{"compound": "PdNb2S6 (palladium niobium sulfide)", "space_group": "C2/m, No. 12", "method": "r²SCAN-L", "remark": "doubtful: it includes the strain energy of another functional's geometry", "E_f [eV/atom]": -0.96}
{"compound": "TiNi", "space_group": "Cmcm", "measured": "TiNi (phase not stated): formation enthalpy = -16.05 kcal/mol (298 K)", "method": "optB88-vdW", "remark": "doubtful: it includes the strain energy of another functional's geometry", "E_f [eV/atom]": -0.41}
{"compound": "Lu3Ru2Ge3 (lutetium ruthenium germanide)", "space_group": "Cmcm, No. 63", "method": "PBEsol", "E_f [eV/atom]": -0.78}
{"compound": "Ru-Pt compound Ru5Pt4", "space_group": "I4/mmm, No. 139", "method": "OFR2", "remark": "doubtful: it includes the strain energy of another functional's geometry", "E_f [eV/atom]": -0.02}